First-principles data

cleavage of adsorbed CH3CH2OH to adsorbed CH2CH2OH plus adsorbed H on Mo(110) precovered to 1.1 PhMe per nm², slab area 1.75 × 10⁻¹⁴ cm² per cell / harmonic transition-state theory on r²SCAN+rVV10//rev-vdW-DF2 (remark: the same calculation in rev-vdW-DF2 missed its lab check on clean surfaces' barriers; any barrier to entering the layer is left out) / log₁₀ of the reaction probability per gas-surface collision at 300 °C, without blocking by the layer -1.9